| Crystal | System | Method | Remark | Mean nearest-neighbor distance of Cl [Å] | Shortest nearest-neighbor distance of Cl [Å] | Longest nearest-neighbor distance of Cl [Å] | Displacement of Cl from the lattice site [Å] | Mean nearest-neighbor distance of the replaced atom in the undoped host [Å] | Mean linear lattice strain if the cell were freed [%] |
|---|---|---|---|---|---|---|---|---|---|
| InAs (F-43m) at a substitutional Cl doping level of 5.6×10²⁰ cm⁻³ (As-site dopant fraction x = 3.12%) | periodic array of neutral dopants, at the undoped r2SCAN+rVV10 lattice, site symmetry mm2 | r²SCAN | not checked against measurements; the host is distorted throughout the cell | 2.894 | 2.606 | 3.183 | 1.14 | 2.634 | -0.022 |